## acid ionization of [Cu(H2O)6]³⁺ in water to H⁺ and the conjugate base [Cu(OH)(H2O)5]²⁺
ωB97M-V/C-PCM//B3LYP-D4 with no outer waters and a literature proton hydration energy results
remark: the same calculation in ωB97M-V/SMD missed its lab check; a ligand is largely a radical, so the oxidation state is only formal
acid ionization constant (pK_a) at 25 °C: -27.8

## polar o-phase (Pca21) HfO2 (010) film with 8 layers of metal ions and vacuum on both sides, polar axis c, with 2 H2O taken up on each face per 26 Å² cell
r2SCAN+rVV10 results
remark: not checked against measurements; sensitive to the arrangement of H; the k-mesh can miss a band edge
EA (bulk band edge, mean of both faces): 2.25 eV

## Si-substituted ZrO2 with the tetragonal P42/nmc structure and an Si cation fraction of 18.8%, stress-free, one quasi-random Zr26Si6O64 cell
PBEsol results
remark: the same calculation in r2SCAN+rVV10 missed its lab check; the monoclinic phase is strongly distorted; a more distorted form of the stress-free monoclinic phase is lower; the tetragonal cell is distorted, and is tetragonal only on average
energy relative to the monoclinic phase: -38.0 meV per formula unit

## clean Ge(001)-2×1, with its top layer of P, reaction 2 P (top layer) → P2(g) + a dimer vacancy (desorption of a group V dimer) at the two atoms of one dimer (bare P and bare P), 2.56 nm² cell
rev-vdW-DF2//r2SCAN+rVV10 results
remark: not checked against measurements; for the first to leave a perfect terrace; no saddle was found
ΔE‡: 4.43 eV

## ion-pair production in the gas phase (e + Mo(C4H6)(CO)3 → CO⁺ + Mo(C4H6)(CO)2⁻ + e), ligand: butadiene
ωB97M-V//ωB97X-D3(BJ) results
remark: not checked against measurements
0 K thermochemical limit for the reaction: 14.61 eV

## the gas-phase dissociative electron attachment e⁻ + GaF3(py) → GaF2(py) + F⁻, py: pyridine
ωB97M-V//ωB97X-D3(BJ) results
remark: not checked against measurements
0 K thermochemical limit for the reaction: 2.30 eV

## decomposition of adsorbed SiH4 to adsorbed SiH3 and adsorbed H on silicon-terminated tetragonal MoSi2(112) with 16.9 extra silicon atoms preadsorbed per square nanometer, 1.24 nm² cell
rev-vdW-DF2 results
remark: this method missed its lab check on clean surfaces' barriers; the layer has a lower arrangement that the search missed; the surface itself rearranges; counts from the reactant's rearranged layer
E_TS relative to the gas-phase reactant: 0.11 eV

## gaseous BMe2(OEt)⁺, doublet, cation of: ethoxydimethylborane
ωB97X-D3(BJ) results
ZPE: 3.982 eV